Simulation summary

amorphous Ga-Zn-O with Ga:Zn = 5:1, Ga atom (bonded to 5 O; to 4 O without the defect; 2.39 Å from the defect) at interstitial H (charge +1; as a hydroxyl; nearest metals Ga at 2.4 Å, Ga at 2.4 Å, Ga at 2.6 Å, Zn at 2.7 Å and Zn at 3.1 Å)
functional: HSE06 on r2SCAN geometries
remark: such values missed their lab check; a learned potential made the glass
⁷¹Ga QCC (C_Q): 22.6 MHz

amorphous phase of In-Ga-Zn-O with 1:3:6 cation stoichiometry, Ga atom (with a share of the trapped electrons; neighbours O at 1.89, 1.90 and 2.04 Å; nearest metal Zn at 2.61 Å; 1.52 Å from the defect) at an O vacancy (charge 0; the missing O was bonded to 2 Ga and 2 Zn; nearest metals Ga at 1.5 Å, Zn at 1.6 Å, Zn at 2.3 Å, Ga at 2.7 Å and Ga at 3.5 Å)
functional: r2SCAN
remark: such values missed their lab check; a learned potential made the glass
⁷¹Ga QCC (C_Q): 23.0 MHz
quadrupolar asymmetry parameter η$_Q$: 0.65

amorphous phase of In-Ga-Zn-O with 3:2:1 cation stoichiometry, Ga atom (bonded to 4 O; 3.98 Å from the defect) at an O vacancy holding one H (charge +1; as H on metal; the missing O was bonded to 3 In; nearest metals In at 2.0 Å, In at 2.5 Å, In at 3.2 Å, In at 3.3 Å and Ga at 3.5 Å)
functional: HSE06 on r2SCAN geometries
remark: such values missed their lab check; a learned potential made the glass
⁷¹Ga QCC (C_Q): 24.3 MHz

amorphous Ga-Zn-O with Ga:Zn = 1:1, Ga atom (bonded to 4 O at 1.83 to 1.87 Å), melt-quench model no. 8, without defects
functional: r2SCAN with semicore states
remark: such values missed their lab check; a learned potential made the glass
⁷¹Ga QCC (C_Q): 21.5 MHz

amorphous In-Ga-O with In:Ga = 1:5, Ga atom (bonded to 5 O; 2.36 Å from the defect) at an O vacancy holding one H (charge +1; as H on metal; the missing O was bonded to 3 Ga; nearest metals Ga at 1.9 Å, Ga at 2.1 Å, Ga at 2.4 Å, Ga at 3.4 Å and Ga at 3.6 Å)
functional: r2SCAN
remark: such values missed their lab check; a learned potential made the glass; includes a lasting rearrangement of the glass
⁷¹Ga QCC (C_Q): 32.7 MHz
quadrupolar asymmetry parameter η$_Q$: 0.44

amorphous In-Ga-Zn oxide (In:Ga:Zn = 1:4:1), Ga atom (bonded to 4 O; 3.48 Å from the defect) (the higher in coupling of 2 such) at an O vacancy (charge +2; the missing O was bonded to 3 Ga; nearest metals Ga at 2.4 Å, Ga at 2.7 Å, Ga at 2.9 Å, Ga at 3.3 Å and Ga at 3.5 Å)
functional: r2SCAN
remark: such values missed their lab check; a learned potential made the glass
⁷¹Ga QCC (C_Q): 22.1 MHz
quadrupolar asymmetry parameter η$_Q$: 0.22

amorphous Ga-Zn-O with Ga:Zn = 2:1, Ga atom (bonded to 4 O at 1.85 to 1.91 Å), melt-quench model no. 6, without defects
functional: r2SCAN with semicore states
remark: such values missed their lab check; a learned potential made the glass
⁷¹Ga QCC (C_Q): 22.7 MHz

amorphous phase of In-Ga-Zn-O with 2:1:2 cation stoichiometry, Ga atom (bonded to 5 O; 3.70 Å from the defect) at interstitial H (charge -1; as H on metal; nearest metals In at 1.8 Å, Zn at 1.9 Å, Ga at 2.7 Å, Zn at 2.8 Å and In at 3.6 Å)
functional: LAK on r2SCAN geometries
remark: such values missed their lab check; a learned potential made the glass; usually not the lowest form at this charge; includes a lasting rearrangement of the glass; the sign means little, as η is near 1
⁷¹Ga QCC (C_Q): 15.9 MHz

amorphous phase of In-Ga-Zn-O with 2:3:1 cation stoichiometry, Ga atom (bonded to 4 O at 1.84 to 1.91 Å), melt-quench model no. 8, without defects
functional: LAK on r2SCAN geometries
remark: such values missed their lab check; a learned potential made the glass
⁷¹Ga QCC (C_Q): 11.5 MHz

amorphous In-Ga-O with In:Ga = 1:2, Ga atom (bonded to 5 O; 3.64 Å from the defect) at interstitial H (charge -1; as H on metal; nearest metals Ga at 1.6 Å, In at 2.5 Å, Ga at 2.7 Å, Ga at 2.8 Å and In at 3.5 Å)
functional: HSE06 on r2SCAN geometries
remark: such values missed their lab check; a learned potential made the glass; usually not the lowest form at this charge; includes a lasting rearrangement of the glass
⁷¹Ga QCC (C_Q): -25.6 MHz

amorphous phase of In-Ga-Zn-O with 1:1:4 cation stoichiometry, Ga atom (bonded to 4 O; 3.13 Å from the defect) at interstitial H (charge -1; as H on metal; nearest metals Zn at 1.6 Å, Zn at 1.7 Å, Ga at 3.0 Å, Ga at 3.1 Å and Zn at 3.6 Å)
functional: HSE06 on r2SCAN geometries
remark: such values missed their lab check; a learned potential made the glass; usually not the lowest form at this charge
⁷¹Ga QCC (C_Q): 16.3 MHz

glassy Ga$_2$O$_3$, Ga atom (bonded to 5 O; to 4 O without the defect; 3.97 Å from the defect) at an O vacancy with one H 2.5 Å away (charge -1; as H on metal; the missing O was bonded to 3 Ga; the metals nearest to the vacant site are Ga at 1.1 Å, Ga at 1.6 Å, Ga at 2.5 Å, Ga at 3.1 Å and Ga at 3.4 Å)
functional: r2SCAN
remark: such values missed their lab check; a learned potential made the glass; metals trap two of the electrons
⁷¹Ga QCC (C_Q): 17.6 MHz
quadrupolar asymmetry parameter η$_Q$: 0.70

amorphous InGaZnO4 (cooled at 270 K/ps), Ga atom (bonded to 4 O and 1 H; to 4 O without the defect; 1.85 Å from the defect) at an O vacancy with one H 2.7 Å away (charge -1; as H on metal; the missing O was bonded to 1 In, 1 Ga and 1 Zn; the metals nearest to the vacant site are In at 1.3 Å, Ga at 1.6 Å, Zn at 2.7 Å, In at 3.1 Å and Ga at 3.4 Å)
functional: LAK on r2SCAN geometries
remark: such values missed their lab check; a learned potential made the glass; metals trap two of the electrons, and in HSE06 such forms are almost never as stable as charge +1
⁷¹Ga QCC (C_Q): 16.3 MHz

amorphous In-Ga-Zn oxide (In:Ga:Zn = 1:3:2), Ga atom (bonded to 4 O; 2.50 Å from the defect) at interstitial H (charge -1; as H on metal; nearest metals Ga at 1.8 Å, In at 2.1 Å, Ga at 2.5 Å, Zn at 2.6 Å and Ga at 2.6 Å)
functional: r2SCAN
remark: such values missed their lab check; a learned potential made the glass; usually not the lowest form at this charge; the sign means little, as η is near 1
⁷¹Ga QCC (C_Q): -14.3 MHz
quadrupolar asymmetry parameter η$_Q$: 0.95

amorphous In-Ga-O with In:Ga = 2:1, Ga atom (bonded to 4 O at 1.82 to 1.93 Å), melt-quench model no. 4, without defects
functional: LAK on r2SCAN geometries
remark: such values missed their lab check; a learned potential made the glass
⁷¹Ga QCC (C_Q): -18.1 MHz

amorphous phase of In-Ga-Zn-O with 1:2:1 cation stoichiometry, Ga atom (neighbours O at 1.84, 1.86, 1.94, 2.11 and 2.17 Å; nearest metal Ga at 2.87 Å; 3.05 Å from the defect) at an O vacancy (charge +2; the missing O was bonded to 1 In and 2 Ga; nearest metals In at 2.4 Å, Ga at 2.4 Å, Zn at 2.7 Å, Zn at 2.8 Å and Zn at 3.0 Å)
functional: LAK on r2SCAN geometries
remark: such values missed their lab check; a learned potential made the glass
⁷¹Ga QCC (C_Q): 17.7 MHz
quadrupolar asymmetry parameter η$_Q$: 0.29